First-principles data

## amorphous mixed oxide of indium, gallium and zinc in the atomic proportions 3:1:1, O atom (of those within 4 Å) whose 1s level changes most at an O vacancy holding one H (charge +1)
r2SCAN ΔSCF results
remark: not checked against measurements; a learned potential made the glass; some sites include a lasting rearrangement of the glass
scatter (1σ) of the core-level O 1s binding-energy shift (over 12 sites): 0.42 eV

## alpha-TeO2 (space group P41212, #92), substitutional As impurity at the O site
r2SCAN with HSE06 band edges results
remark: this method missed its lab check on levels
zero phonon line (hole capture at charge -1): 2.19 eV
relaxation energy (hole capture at charge -1): 0.54 eV
mean phonon energy (hole capture at charge -1): 51 meV
lower bound on the Huang Rhys factor (hole capture at charge -1): 10.5
classical barrier to nonradiative capture (hole capture at charge -1): 1.27 eV
emission width at 300 K (hole capture at charge -1): 0.45 eV

## aqueous half-reaction [MoOF(OH)3]⁻ + H2O + e⁻ ⇌ [MoF(OH)5]²⁻
LC-ωPBE-D3(BJ)/SMD//B3LYP-D4 with no outer waters and a literature proton hydration energy results
remark: the same calculation in ωB97M-V/SMD missed its lab check; the method's mean absolute error on like measurements is 0.44 V
standard reduction potential vs SHE: -1.44 V

## 180° (100) wall between ferroelectric domains of Pca21 orthorhombic Hf0.5Zr0.5O2, with the tetragonal pattern reversed and the polar layers in register, cations ordered in planes that alternate along c, at -3% biaxial strain across the polar axis
DFT-PBEsol results
remark: not checked against measurements
wall energy: 105 mJ/m²
barrier for the whole wall to move one step (with oxygen crossing the cation plane): 61.9 mJ/m²
change in polarization across the wall (with oxygen crossing the cation plane): 130.2 μC/cm²

## rutile GeO2 (space group P42/mnm, #136), P in an interstitial position, in the lowest-lying minimum on its diffusion path
DFT-PBEsol results
remark: not checked against measurements
relaxation volume (charge +3, Fermi level at the valence band top): 21.8 Å³
relaxation volume (charge +3, Fermi level at the conduction band bottom): 46.5 Å³

## bare C54-TiSi2(001), reaction Mo(cht)(CO)3 → Mo(cht)(CO)2* + CO* (Mo(cht)(CO)3 = tricarbonyl(cycloheptatriene)molybdenum), 1.57 nm² cell, gas at 10 Pa
transition-state theory on optB88-vdW//r2SCAN+rVV10 results
remark: r2SCAN+rVV10 missed its lab check on sticking probabilities; a lower, reacted state exists; a structure isn't fully relaxed; includes a rearrangement of the surface; its electronic state is in doubt; other bonds change too; the adsorbed molecule has a nearly broken bond; the product can fall back, so it assumes a further step that takes 1 s; the slab has a lower form
log10 of the net rate per site in s⁻¹, ignoring competing reactions (150 °C): 1.2
log10 of the net rate per site in s⁻¹, ignoring competing reactions (250 °C): 1.1
log10 of the net rate per site in s⁻¹, ignoring competing reactions (350 °C): 1.0
log10 of the net rate per site in s⁻¹, ignoring competing reactions (450 °C): 0.9

## bare Ru(0001) versus amorphous SiO2 with 4.1 OH per nm², initial uptake of TaCl5 after the inhibitor aniline (100 Pa; a full layer wherever it stays), precursor at 10 Pa
transition-state theory on optB88-vdW//r2SCAN+rVV10 (no better than guessing on published processes) results
remark: r2SCAN+rVV10 missed its lab check on sticking probabilities; first steps on ideal surfaces, not a film's selectivity; one patch of a glass that a learned potential made; the limits are for a further step that takes 1 s or no time; the slab has a lower form; this approach missed its lab check on selectivity; uptake on Ru(0001) may be too high
lower limit of log10 of the uptake rate on Ru(0001) over that on SiO2 (550 °C): -1.4
upper limit of log10 of the uptake rate on Ru(0001) over that on SiO2 (550 °C): 0.2

## H-covered (000-1) surface of GaN, reaction Mg(C5H5)2(g) + H* → MgC5H5* + C5H6(g) (exchange with a surface group; the molecule's C atom bonds to the surface group's H atom, and the rest of the molecule stays on the surface) at a surface N atom, 0.75 ML H coverage, 1.05 nm² surface cell
transition-state theory on rev-vdW-DF2//r2SCAN+rVV10 results
remark: not checked against measurements; a lower path may exist
log10 of the rate constant of crossing the barrier in s⁻¹ (from an intermediate, 700 °C): 6.0
log10 of the rate constant of crossing the barrier in s⁻¹ (from an intermediate, 900 °C): 7.1
log10 of the rate constant of crossing the barrier in s⁻¹ (from an intermediate, 1100 °C): 7.9

## [Sb(C2H4NO2)(OH)3]- (solvent: water), seesaw, singlet, ligand bound by 1 amine N; ligand, in any protonation state: glycinate
ωB97M-V/SMD//B3LYP-D4 with no outer waters results
Wiberg bond order from Sb to the ligand's amine N: 0.27
lowest Wiberg bond order from Sb to hydroxide: 0.59
highest Wiberg bond order from Sb to hydroxide: 0.70

## gas-phase reaction Ca(NH2)2 → Ca(NH2) + NH2
CCSD(T)//PBE0-D3(BJ) results
remark: not checked against measurements
bond dissociation enthalpy at 298 K: 318.9 kJ/mol

## m-HfO2 (-111) slab in vacuum (P21/c, 3 cation layers), clean slab with optimized in-plane lattice vectors, areas as cleaved
r2SCAN+rVV10 results
remark: not checked against measurements
effective coordination number in cation layer 1 (counted from the surface, mean of both faces): 5.9
effective coordination number in cation layer 2 (counted from the surface, mean of both faces): 6.9

## SiHI2* → SiHI* + I* step on the Si-terminated IrSi(011) slab (axes b < a < c)
rev-vdW-DF2 results
remark: not checked against measurements
reaction energy (each species adsorbed separately): -0.45 eV

## crystalline germanium (Fd-3m) doped to 1.4×10²¹ cm⁻³ with substitutional boron (3.12 atomic percent), periodically repeated neutral dopants, lattice constants fixed at the undoped r2SCAN values, no SOC, L-point conduction band edge
LAK on r2SCAN geometries results
remark: not checked against measurements
number of free holes per dopant: 1

## near-interface trivalent carbon defect (C in place of a top-layer Si, bound to three C) in model 4 of the polar-face SiO2/4H-SiC stack, 0.9 Å into the 4H-SiC from interface 1, the Si face, (0001), of 4H-SiC against SiO2, total charge 0, reaction: C• + H2S → C-SH + H
DFT-r2SCAN results
remark: one path at one site in one model; the released atom ends up bonded, not free; only H's modes are counted; not checked against measurements
zero-point correction to the forward barrier (with hydrogen): -0.192 eV
zero-point correction to the forward barrier (with deuterium): -0.136 eV
zero-point correction to the reverse barrier (with hydrogen): -0.179 eV
zero-point correction to the reverse barrier (with deuterium): -0.127 eV
zero-point correction to the reaction energy (with hydrogen): -0.013 eV
zero-point correction to the reaction energy (with deuterium): -0.009 eV

## clean tungsten (110) surface, reaction [C4H7O]* + Hf(NEtMe)4 → NEtMe* + [C4H7O]Hf(NEtMe)3* (Hf(NEtMe)4 = tetrakis(ethylmethylamido)hafnium) at a full inhibitor layer of butanal (bound by butanal → C4H7O* + ½ H2; 4.0 per nm²), less one molecule per cell,, 1.48 nm² slab cell, gas phase at 10 Pa
transition-state theory on optB88-vdW//r2SCAN+rVV10 results
remark: not checked against measurements; from a constrained structure, not a true saddle; the product can fall back, so it assumes a further step that takes 1 s; with estimated vibrations
log10 of the net rate per site in s⁻¹, ignoring competing reactions (150 °C): -20.9
log10 of the net rate per site in s⁻¹, ignoring competing reactions (250 °C): -18.3
log10 of the net rate per site in s⁻¹, ignoring competing reactions (350 °C): -17.9

## substrate-free ZrO2 film with a thickness of 6 cation layers, cut parallel to the (100) plane of the polar Pca21 crystal, polar c axis, +1.5% in-plane biaxial strain, unpassivated
HSE06 on r2SCAN+rVV10 geometries results
remark: not checked against measurements
energy of the equally strained crystal that it was cut from relative to the bulk monoclinic (P21/c) phase without strain: 86.3 meV per cation

## dissociation of adsorbed SiI2CH3 to adsorbed CH3 and SiI2 on Si-terminated TiSi(210) (lattice constants b < c < a)
rev-vdW-DF2 results
remark: not checked against measurements; a bond is so stretched that an adsorbate may be little more than its pieces
reaction energy (each species adsorbed separately): 0.50 eV

## gas-phase reaction Sc(SH)3 → Sc(SH)2 + SH
a collision-limit estimate on PBE0-D3(BJ) results
remark: not checked against measurements
log10 of an upper bound on the high-pressure rate constant in s⁻¹ (200 °C): -24.0
log10 of an upper bound on the high-pressure rate constant in s⁻¹ (300 °C): -16.7
log10 of an upper bound on the high-pressure rate constant in s⁻¹ (400 °C): -11.6

## gas-phase dissociative electron attachment e⁻ + ZnEtPh → ZnPh + C2H5⁻
r2SCAN-D4//ωB97X-D3(BJ) results
remark: not checked against measurements
thermochemical threshold energy at 0 K: 3.07 eV

## Lu-substituted GaN in the rocksalt structure (Lu cation-site fraction 41.7%), relaxed lattice parameters and positions (zero stress), one Ga28Lu20N48 SQS, no configurational averaging
r2SCAN+rVV10 results
volume per cation site: 22.80 Å³

## dried a-SiO2 with strained, exposed Si atoms and 1.4 free OH groups per nm², C atom (in C3H7O; bonded to 3 H and C; one of 2 alike) of reacted iPrOH (split into C3H7O (on Si) and H (on O)), coverage 0.69 × 10¹⁴ cm⁻²
r2SCAN ΔSCF on r2SCAN+rVV10 geometries results
remark: not checked against measurements; one small patch, and a learned potential made the glass; the surface is metastable, as it has a lower form; other products may be lower
core-level C 1s binding-energy shift (relative to C bonded to 3 H and C in gaseous iPrOH): -0.35 eV
initial-state part of the C 1s shift (relative to C bonded to 3 H and C in gaseous iPrOH): 0.45 eV
final-state (screening) part of the C 1s shift (relative to C bonded to 3 H and C in gaseous iPrOH): -0.80 eV

## zinc-blende InAs (space group F-43m), Hf on In's site, charge +1, no free-carrier scattering, 1e20 defects/cm³
r2SCAN + T-matrix and Boltzmann transport results
remark: this method missed its lab check on dopants that give free carriers; the defect's scattering is probably a little low; the host's gap nearly or wholly closes in this functional
lattice thermal conductivity at 200 K: 23.0 W/(m K)
lattice thermal conductivity at 400 K: 12.4 W/(m K)
lattice thermal conductivity at 600 K: 8.18 W/(m K)

## [Zr(NH2O)(OH)(H2O)5]²⁺ complex in water, distorted dodecahedral, singlet, ligand bound by 1 O on N and 1 amine N; ligand, in any protonation state: hydroxylamine
B3LYP-D4/C-PCM with no outer waters results
highest harmonic wavenumber: 3831 cm-1

## gaseous BiMe3, name: trimethylbismuth
ωB97X-D3(BJ) results
Hirshfeld charge on the Bi atom: 0.33 e
Hirshfeld charge on each methyl ligand: -0.11 e